Crystal & Symmetry & Method & Result \\
\hline
Ga$_3$AgY$_3$Ge$_2$ & P$\bar{6}$2m, hexagonal & r2SCAN meta-GGA & gallium 4p occupation number per atom 2.2; normalized first moment of the occupied Ga 4p projected density of states about E$_F$ -3.44 eV; germanium 4s occupation number per atom 1.3; normalized first moment of the occupied Ge 4s projected density of states about E$_F$ -8.98 eV; germanium 4p occupation number per atom 2.9; normalized first moment of the occupied Ge 4p projected density of states about E$_F$ -3.06 eV \\
Sc4Ru3Sn & R-3m & r2SCAN meta-GGA & scandium 3d occupation number per atom 1.8; normalized first moment of the occupied Sc 3d projected density of states about E$_F$ -2.03 eV; ruthenium 4d occupation number per atom 7.5; normalized first moment of the occupied Ru 4d projected density of states about E$_F$ -2.01 eV; tin 5s occupation number per atom 1.3; normalized first moment of the occupied Sn 5s projected density of states about E$_F$ -8.18 eV \\
Ir$_2$RhLa & R$\bar{3}$m, rhombohedral & r2SCAN meta-GGA & iridium 5d occupation number per atom 7.9; normalized first moment of the occupied Ir 5d projected density of states about E$_F$ -2.89 eV \\
Ba$_2$MgMo$_4$P$_8$O$_{28}$ & P1, triclinic & r2SCAN+U & oxygen 2p occupation number per atom 4.9; DOS-weighted average of E − E$_{VBM}$ over occupied O 2p states -5.19 eV \\
La3Ir2O & C2/c & r2SCAN meta-GGA & lanthanum 5d occupation number per atom 1.9; normalized first moment of the occupied La 5d projected density of states about E$_F$ -2.91 eV; lanthanum 4f occupation number per atom 0.2; normalized first moment of the occupied La 4f projected density of states about E$_F$ -2.46 eV; iridium 5d occupation number per atom 8.1; normalized first moment of the occupied Ir 5d projected density of states about E$_F$ -2.47 eV \\
TeClF3 & P41 & r2SCAN+rVV10 & fluorine 2p occupation number per atom 5.6; DOS-weighted average of E − E$_{VBM}$ over occupied F 2p states -3.60 eV \\
C$_{11}$H$_8$O$_3$ & P$\bar{1}$, triclinic & r2SCAN+rVV10 & carbon 2p occupation number per atom 2.7; DOS-weighted average of E − E$_{VBM}$ over occupied C 2p states -4.95 eV; hydrogen 1s occupation number per atom 0.7; DOS-weighted average of E − E$_{VBM}$ over occupied H 1s states -5.44 eV; oxygen 2p occupation number per atom 4.4; DOS-weighted average of E − E$_{VBM}$ over occupied O 2p states -3.79 eV \\
AgPtPdB & R3m, rhombohedral & r2SCAN meta-GGA & boron 2p occupation number per atom 2.4; normalized first moment of the occupied B 2p projected density of states about E$_F$ -5.45 eV \\
TaIr3 & P63/mmc & r2SCAN meta-GGA & tantalum 5d occupation number per atom 3.9; normalized first moment of the occupied Ta 5d projected density of states about E$_F$ -3.53 eV; iridium 5d occupation number per atom 7.8; normalized first moment of the occupied Ir 5d projected density of states about E$_F$ -3.65 eV \\
GaCaRbF$_6$ & Imma, orthorhombic & r2SCAN meta-GGA & rubidium 4p occupation number per atom 6.0; DOS-weighted average of E − E$_{VBM}$ over occupied Rb 4p states -6.46 eV; gallium 4s occupation number per atom 0.4; DOS-weighted average of E − E$_{VBM}$ over occupied Ga 4s states -5.05 eV; gallium 4p occupation number per atom 0.6; DOS-weighted average of E − E$_{VBM}$ over occupied Ga 4p states -3.04 eV \\
Ag$_4$SO$_4$Te & P2$_1$3, cubic & r2SCAN meta-GGA & silver 4d occupation number per atom 9.9; DOS-weighted average of E − E$_{VBM}$ over occupied Ag 4d states -2.85 eV; tellurium 5s occupation number per atom 1.8; DOS-weighted average of E − E$_{VBM}$ over occupied Te 5s states -10.88 eV; tellurium 5p occupation number per atom 4.6; DOS-weighted average of E − E$_{VBM}$ over occupied Te 5p states -2.17 eV \\
Ba2Ca2P2O & I4/mmm & r2SCAN+rVV10 & barium 5p occupation number per atom 6.0; DOS-weighted average of E − E$_{VBM}$ over occupied Ba 5p states -13.05 eV; phosphorus 3p occupation number per atom 4.9; DOS-weighted average of E − E$_{VBM}$ over occupied P 3p states -1.09 eV; oxygen 2p occupation number per atom 5.4; DOS-weighted average of E − E$_{VBM}$ over occupied O 2p states -3.29 eV \\
RbH2PO3 & P21/c & r2SCAN meta-GGA & oxygen 2p occupation number per atom 5.1; DOS-weighted average of E − E$_{VBM}$ over occupied O 2p states -2.04 eV \\
Sn$_7$Cu$_2$La$_3$ & Cmmm, orthorhombic & r2SCAN meta-GGA & tin 5s occupation number per atom 1.4; normalized first moment of the occupied Sn 5s projected density of states about E$_F$ -7.55 eV; tin 5p occupation number per atom 2.7; normalized first moment of the occupied Sn 5p projected density of states about E$_F$ -2.99 eV \\
LaPd4Si12 & Im-3 & r2SCAN meta-GGA & lanthanum 5d occupation number per atom 2.2; normalized first moment of the occupied La 5d projected density of states about E$_F$ -2.95 eV; lanthanum 4f occupation number per atom 0.2; normalized first moment of the occupied La 4f projected density of states about E$_F$ -1.42 eV; palladium 4d occupation number per atom 9.2; normalized first moment of the occupied Pd 4d projected density of states about E$_F$ -4.23 eV \\
Ba$_3$Sb$_2$O$_6$ & P$\bar{1}$, triclinic & r2SCAN meta-GGA & oxygen 2p occupation number per atom 5.2; DOS-weighted average of E − E$_{VBM}$ over occupied O 2p states -2.29 eV \\
C$_{28}$H$_{24}$CoN$_4$O$_{10}$ & P$\bar{1}$, triclinic & r2SCAN+rVV10 & nitrogen 2p occupation number per atom 2.1; DOS-weighted average of E − E$_{VBM}$ over occupied N 2p states -7.74 eV; hydrogen 1s occupation number per atom 0.6; DOS-weighted average of E − E$_{VBM}$ over occupied H 1s states -7.41 eV; cobalt 3d occupation number per atom 7.2; DOS-weighted average of E − E$_{VBM}$ over occupied Co 3d states -1.75 eV \\
Ga$_2$Ir$_2$Y & I4/mmm, tetragonal & r2SCAN meta-GGA & gallium 4p occupation number per atom 2.1; normalized first moment of the occupied Ga 4p projected density of states about E$_F$ -4.07 eV \\
HfCu6Zn5 & Cmmm & r2SCAN meta-GGA & hafnium 5d occupation number per atom 3.8; normalized first moment of the occupied Hf 5d projected density of states about E$_F$ -2.78 eV; copper 3d occupation number per atom 9.8; normalized first moment of the occupied Cu 3d projected density of states about E$_F$ -3.62 eV; zinc 3d occupation number per atom 10; normalized first moment of the occupied Zn 3d projected density of states about E$_F$ -7.79 eV \\
C$_{10}$H$_{18}$MnN$_2$O$_8$ & P2$_1$/c, monoclinic & r2SCAN+rVV10 & carbon 2p occupation number per atom 2.6; DOS-weighted average of E − E$_{VBM}$ over occupied C 2p states -7.01 eV; oxygen 2p occupation number per atom 4.8; DOS-weighted average of E − E$_{VBM}$ over occupied O 2p states -5.44 eV \\
ordered Nb$_3$In$_{0.75}$Al$_{0.25}$ & Pmmm, orthorhombic & r2SCAN meta-GGA & niobium 4d occupation number per atom 4.3; normalized first moment of the occupied Nb 4d projected density of states about E$_F$ -1.78 eV; indium 5s occupation number per atom 1.0; normalized first moment of the occupied In 5s projected density of states about E$_F$ -6.51 eV; indium 5p occupation number per atom 2.3; normalized first moment of the occupied In 5p projected density of states about E$_F$ -2.59 eV \\
Ag$_4$CaGe$_2$ & Cmmm, orthorhombic & r2SCAN meta-GGA & silver 4d occupation number per atom 9.8; normalized first moment of the occupied Ag 4d projected density of states about E$_F$ -4.94 eV; germanium 4s occupation number per atom 1.6; normalized first moment of the occupied Ge 4s projected density of states about E$_F$ -8.77 eV; germanium 4p occupation number per atom 3.4; normalized first moment of the occupied Ge 4p projected density of states about E$_F$ -2.96 eV \\
Mg2Pt4Ga3 & Cmce & r2SCAN meta-GGA & platinum 5d occupation number per atom 9.1; normalized first moment of the occupied Pt 5d projected density of states about E$_F$ -3.65 eV; gallium 4s occupation number per atom 1.2; normalized first moment of the occupied Ga 4s projected density of states about E$_F$ -7.44 eV; gallium 4p occupation number per atom 2.4; normalized first moment of the occupied Ga 4p projected density of states about E$_F$ -4.19 eV \\
CuRhLaP$_2$ & I$\bar{4}$m2, tetragonal & r2SCAN meta-GGA & lanthanum 5d occupation number per atom 2.3; normalized first moment of the occupied La 5d projected density of states about E$_F$ -3.33 eV; lanthanum 4f occupation number per atom 0.2; normalized first moment of the occupied La 4f projected density of states about E$_F$ -2.27 eV; rhodium 4d occupation number per atom 8.4; normalized first moment of the occupied Rh 4d projected density of states about E$_F$ -2.90 eV \\